DFT results

Compound & Space group & Functional & Cell volume per atom [Å³ per atom] \\
\hline
Ti2CoCu & P4/mmm & DFT-PBE & 14 \\